| crystal | symmetry | system | theory | remark | result |
|---|---|---|---|---|---|
| alpha-Ga2O3 | R-3c, No. 167 | gallium-site germanium, direction-averaged, q = +1, n_def = 1e20 cm⁻³, carrier-phonon scattering not included | HSE06 (partly with r2SCAN force constants) + T-matrix and Boltzmann transport | the same calculation in r2SCAN missed its lab check on dopants that give free carriers; the defect's scattering is probably a little low | lattice thermal conductivity κL at 300 K including only the force-constant perturbation of the defect 14.4 W m⁻¹ K⁻¹ |
| beta-SiC | - | carbon-site tungsten, defect charge +2, W in a relaxed off-site position, scattering by free carriers excluded | PBEsol (partly with r2SCAN force constants) + T-matrix and Boltzmann transport | the same calculation in r2SCAN missed its lab check on dopants that give free carriers; the defect's scattering is probably a little low; may not be converged in the phonon mesh; from a small supercell, whose images affect the defect strongly | lattice heat conductivity for 1 × 10¹⁷ defects per cubic centimetre at 300 K 476 W m⁻¹ K⁻¹; lattice thermal conductivity at 300 K for a defect concentration of 1 × 10¹⁸ cm⁻³ 437 W m⁻¹ K⁻¹; κph (T = 300 K, n_def = 1 × 10¹⁹ cm⁻³) 309 W m⁻¹ K⁻¹; phonon thermal conductivity at 300 K and a defect density of 1 × 10²⁰ cm⁻³ 120 W m⁻¹ K⁻¹ |
| c-BN | - | nitrogen-site arsenic, neutral, defect concentration 1 × 10²⁰ cm⁻³ | PBEsol (partly with r2SCAN force constants) + T-matrix and Boltzmann transport | the same calculation in r2SCAN missed its lab check | LTC at 300 K with a 20 nm boundary MFP 56.6 W m⁻¹ K⁻¹; LTC at 300 K with a 100 nm boundary MFP 133 W m⁻¹ K⁻¹; LTC at 300 K with a 1000 nm boundary MFP 224 W m⁻¹ K⁻¹ |
| alpha-Al2O3 | R-3c, No. 167 | oxygen-site selenium, uncharged defects, mean over crystal directions | PBEsol (partly with r2SCAN force constants) + T-matrix and Boltzmann transport | the same calculation in r2SCAN missed its lab check | lattice heat conductivity for 1 × 10¹⁷ defects per cubic centimetre at 300 K 36.4 W m⁻¹ K⁻¹; lattice thermal conductivity at 300 K for a defect concentration of 1 × 10¹⁸ cm⁻³ 36.3 W m⁻¹ K⁻¹; κph (T = 300 K, n_def = 1 × 10¹⁹ cm⁻³) 34.6 W m⁻¹ K⁻¹; phonon thermal conductivity at 300 K and a defect density of 1 × 10²⁰ cm⁻³ 26.0 W m⁻¹ K⁻¹; phononic thermal conductivity at 300 K with 1 × 10²¹ defects per cubic centimetre 12.8 W m⁻¹ K⁻¹ |
| zincblende Ge0.5Si0.5 | - | interstitial phosphorus, ordered structure, +1 charge state, defect concentration 1×10²⁰ cm⁻³, electron-phonon scattering neglected | HSE06 (partly with r2SCAN force constants) + T-matrix and Boltzmann transport | the same calculation in r2SCAN missed its lab check on dopants that give free carriers; from a small supercell, whose images affect the defect strongly; the real, disordered material conducts heat much less well; rough, as an atom is too loosely held to be harmonic | LTC at 300 K with a 20 nm boundary MFP 7.68 W m⁻¹ K⁻¹; LTC at 300 K with a 100 nm boundary MFP 15.7 W m⁻¹ K⁻¹; LTC at 300 K with a 1000 nm boundary MFP 31.9 W m⁻¹ K⁻¹ |
| diamond (C) | - | manganese on a lattice site, defect density 1e20 cm-3, +1 charge state, 2 unpaired spins, electron-phonon scattering not included | PBEsol (partly with r2SCAN force constants) + T-matrix and Boltzmann transport | the same calculation in r2SCAN missed its lab check on dopants that give free carriers; leaves out scattering by the defect's spin or reorientation; from a small supercell, whose images affect the defect strongly | LTC at 300 K with a 20 nm boundary MFP 63.6 W m⁻¹ K⁻¹; LTC at 300 K with a 100 nm boundary MFP 169 W m⁻¹ K⁻¹; LTC at 300 K with a 1000 nm boundary MFP 317 W m⁻¹ K⁻¹ |
| zincblende BAs | - | boron-site phosphorus, charge state +1, 1 unpaired electron, free-carrier scattering neglected, defect concentration 1 × 10²⁰ cm⁻³ | PBEsol (partly with r2SCAN force constants) + T-matrix and Boltzmann transport | the same calculation in r2SCAN missed its lab check on dopants that give free carriers; leaves out scattering by the defect's spin or reorientation; rough, as its electronic state depends on the k-points | LTC at 300 K with a 20 nm boundary MFP 18.0 W m⁻¹ K⁻¹; LTC at 300 K with a 100 nm boundary MFP 45.5 W m⁻¹ K⁻¹; LTC at 300 K with a 1000 nm boundary MFP 82.3 W m⁻¹ K⁻¹ |
| β-Si3N4 | P6_3/m, No. 176 | silicon-site carbon, charge state -2, off-center C, free-carrier scattering neglected, defect concentration 1×10²⁰ cm⁻³, directionally averaged | r2SCAN + T-matrix and Boltzmann transport | this method missed its lab check on dopants that give free carriers; the defect's scattering is probably a little low; this method makes the pure crystal's conductivity far too high | lattice thermal conductivity κL at 300 K including only the force-constant perturbation of the defect 111 W m⁻¹ K⁻¹ |
| diamond-cubic Ge | Fd-3m | Sb on Ge's site, charge +1, no free-carrier scattering | PBEsol (partly with r2SCAN force constants) + T-matrix and Boltzmann transport | the same calculation in r2SCAN missed its lab check on dopants that give free carriers; the host's gap nearly or wholly closes in this functional | lattice heat conductivity for 1 × 10¹⁷ defects per cubic centimetre at 300 K 49.9 W m⁻¹ K⁻¹; lattice thermal conductivity at 300 K for a defect concentration of 1 × 10¹⁸ cm⁻³ 49.8 W m⁻¹ K⁻¹; κph (T = 300 K, n_def = 1 × 10¹⁹ cm⁻³) 48.6 W m⁻¹ K⁻¹; phonon thermal conductivity at 300 K and a defect density of 1 × 10²⁰ cm⁻³ 41.6 W m⁻¹ K⁻¹; phononic thermal conductivity at 300 K with 1 × 10²¹ defects per cubic centimetre 25.7 W m⁻¹ K⁻¹ |
| magnesium oxide MgO | - | magnesium-site phosphorus, q = +3, defect density 1×10²⁰ cm⁻³, without phonon-carrier scattering | HSE06 (partly with r2SCAN force constants) + T-matrix and Boltzmann transport | the same calculation in r2SCAN missed its lab check on dopants that give free carriers | LTC at 300 K with the defect modelled solely by its mass difference ΔM 54.0 W m⁻¹ K⁻¹ |
| zincblende AlP | F-43m, No. 216 | vacant Al lattice site, q = -3, defect density 1×10²⁰ cm⁻³, without phonon-carrier scattering | HSE06 (partly with r2SCAN force constants) + T-matrix and Boltzmann transport | the same calculation in r2SCAN missed its lab check on dopants that give free carriers; the defect's scattering is probably a little low; the change in the bonds probably reaches beyond the atoms calculated; a lower structure may have been missed; this charge state may not be the stable one | LTC at 300 K with a 20 nm boundary MFP 9.53 W m⁻¹ K⁻¹; LTC at 300 K with a 100 nm boundary MFP 17.2 W m⁻¹ K⁻¹; LTC at 300 K with a 1000 nm boundary MFP 28.1 W m⁻¹ K⁻¹ |
| wurtzite InN | P63mc | averaged over directions | r2SCAN + Boltzmann transport (3- and 4-phonon scattering) | only informally compared with measurements | κph at 300 K for monoisotopic material 119 W m⁻¹ K⁻¹ |